Simulation summary

Compound	System	Method	Lowest Wiberg bond order from In to the ligand's O	Highest Wiberg bond order from In to the ligand's O	Minimum In–water Wiberg bond order	Largest Wiberg index between indium and any aqua ligand
monocation [In(HO₂)₂(H₂O)₅]⁺ in water solution	capped octahedral, singlet, ligand bound by 2 O, protonated at O ×2; ligand, in any protonation state: peroxide	ωB97M-V/SMD//B3LYP-D4 with no outer waters	0.48	0.49	0.20	0.27